Simulation summary

GGA-PBEsol run on Rh2ZnGe (P4/mmm), (110) surface, 6.4 Å film finished: E_surf = 1.42 J m-2
MS0 run on TaIrO4 (C2/m), (100) surface, 5.9 Å film (remark: doubtful: it includes the strain energy of another functional's geometry) finished: E_surf = 0.99 J m-2
HSE run on SrCuCrAs₂ (strontium copper chromium arsenide) (I-4m2), (1 0 0) face, 6.0 Å thick (remark: doubtful: it includes the strain energy of another functional's geometry) finished: E_surf = 1.03 J m-2
optPBE-vdW run on CoCuAl5 (R3m), (11-20) surface, 5.6 Å film (remark: doubtful: it includes the strain energy of another functional's geometry) finished: E_surf = 1.22 J m-2
LDA run on Rb₃OI (P6₃/mmc), (11-20) face, 15.4 Å thick (remark: doubtful: it includes the strain energy of another functional's geometry) finished: E_surf = 0.15 J m-2
rev-vdW-DF2 run on CaRhBi2 (P4/nmm), (101) surface, 8.2 Å film (remark: doubtful: it includes the strain energy of another functional's geometry) finished: E_surf = 0.57 J m-2
HISS run on ZnTiO3 (Cmc21), (010) surface, 13.7 Å film (remark: doubtful: it includes the strain energy of another functional's geometry) finished: E_surf = 0.51 J m-2
HSE run on IrAsTe (Pmn2₁), (1 0 0) face, 17.7 Å thick (remark: doubtful: it includes the strain energy of another functional's geometry) finished: E_surf = 1.48 J m-2
EAM (force field) run on Pt3Ag2 (P-3m1), (10-10) surface, 9.5 Å film finished: E_surf = 1.96 J m-2
GGA-PBEsol run on Ti₄RhAg intermetallic (P4/mmm), (1 1 0) face, 6.4 Å thick finished: E_surf = 2.20 J m-2
GGA-PBEsol run on HT-TiPtGe (Pnma), (0 1 0) face, 3.9 Å thick finished: E_surf = 1.89 J m-2
HISS run on HfTi7N4 (Imm2), (010) surface, 3.5 Å film (remark: doubtful: it includes the strain energy of another functional's geometry) finished: E_surf = 2.57 J m-2
r²SCAN run on Ca₂MgO₃ (calcium magnesium oxide) (Immm), (0 1 0) face, 11.6 Å thick finished: E_surf = 0.76 J m-2
EAM (force field) run on Zr₄NiCu intermetallic (P4/mcc), (1 0 1) face, 6.0 Å thick finished: E_surf = 1.91 J m-2
mBEEF run on PtAgO₂ (platinum silver oxide) (C2/m), (1 1 0) face, 8.8 Å thick (remark: doubtful: it includes the strain energy of another functional's geometry) finished: E_surf = 1.70 J m-2
HISS run on Sc₂IrCo intermetallic (Fm-3m), (1 1 0) face, 11.1 Å thick (remark: doubtful: it includes the strain energy of another functional's geometry) finished: E_surf = 1.94 J m-2
GGA-PBEsol run on Ti₂TaMo₆ intermetallic (C2/m), (0 1 0) face, 6.6 Å thick finished: E_surf = 3.07 J m-2
PET-MAD-S 1.6 (machine-learned potential) run on Ag2HgSiSe4 (I-42m), (100) surface, 5.8 Å film finished: E_surf = 0.38 J m-2
r²SCAN run on Zr₂N₂O (I4/mmm), (1 0 1) face, 11.3 Å thick finished: E_surf = 1.06 J m-2
HSE12 run on Ru₂PtNiAl₄ intermetallic (P4/mmm), (1 1 0) face, 6.4 Å thick (remark: doubtful: it includes the strain energy of another functional's geometry) finished: E_surf = 2.19 J m-2
r²SCAN run on Mg₈Pt₂Ni intermetallic (C2/m), (1 1 0) face, 4.3 Å thick finished: E_surf = 1.04 J m-2
HSE run on Ti₇Ni₃ intermetallic (P6₃mc), (10-10) face, 13.5 Å thick (remark: doubtful: it includes the strain energy of another functional's geometry) finished: E_surf = 1.95 J m-2
SevenNet-l3i5 (machine-learned potential) run on β-PtO2 (Pnnm), (100) surface, 6.7 Å film finished: E_surf = 1.26 J m-2
PET-OMat-S (machine-learned potential) run on Pt₃Cu₂In intermetallic (Cmmm), (0 1 0) face, 6.0 Å thick finished: E_surf = 1.29 J m-2
BEEF-vdW run on Mn₂FeB₂ (manganese iron boride) (P4/mbm), (1 0 1) face, 5.1 Å thick (remark: doubtful: it includes the strain energy of another functional's geometry) finished: E_surf = 3.13 J m-2
LDA run on SrPd₂Sb (strontium palladium antimonide) (Pnma), (0 1 0) face, 10.6 Å thick (remark: doubtful: it includes the strain energy of another functional's geometry) finished: E_surf = 1.33 J m-2
r²SCAN run on CeCu2In (Fm-3m), (110) surface, 7.0 Å film (remark: doubtful: it includes the strain energy of another functional's geometry) finished: E_surf = 1.22 J m-2
optB88-vdW run on Pd₂Au₈Ag intermetallic (C2/m), (1 0 0) face, 14.0 Å thick (remark: doubtful: it includes the strain energy of another functional's geometry) finished: E_surf = 1.62 J m-2
HSEsol run on Zr2PbC (P63/mmc), (11-20) surface, 5.1 Å film (remark: doubtful: it includes the strain energy of another functional's geometry) finished: E_surf = 2.05 J m-2
GGA-PBEsol run on HfPd₂In intermetallic (P4/mmm), (1 1 0) face, 7.1 Å thick finished: E_surf = 1.26 J m-2
r²SCAN run on La₃Pt₄Ge₂ (lanthanum platinum germanide) (C2/m), (0 1 0) face, 8.6 Å thick (remark: doubtful: it includes the strain energy of another functional's geometry) finished: E_surf = 1.23 J m-2
r²SCAN run on BaMgAu₂Al₂ intermetallic (P-3m1), (11-20) face, 9.0 Å thick finished: E_surf = 0.86 J m-2